DFT results

HSE06 hybrid DFT gives triclinic CrCeNa2F8 [#2] a calculated band gap Eg of 3.53 eV.